r2SCAN+rVV10, from the Fermi surface run on CaSn2As2 (R-3m) finished: average plasma frequency ω_p = 0.96 eV
r2SCAN, from the Fermi surface run on Mg4CuIn (I422) finished: average plasma frequency ω_p = 6.42 eV